First-principles data

Crystal	System	Theory	Remark	Initial-state Bader charge of Si (no core hole) [e]	QTAIM charge of Si in the presence of the core hole, including the hole's charge [e]
Si(100)-(2×1) with one OH and one H coadsorbed on each dimer in a non-alternating arrangement along the row	surface Si atom (bonded to 3 Si, and to Si of the adsorbate; 1.5 Å below the adsorbate-free surface's top heavy atom) beside reacted SiCl2 (turned into Cl2HOSi (with OH from the slab, on Si)), coverage 0.85 per nm²	r2SCAN on r2SCAN+rVV10 geometries	the surface is metastable, as it has a lower form; other products may be lower	0.09	-1.49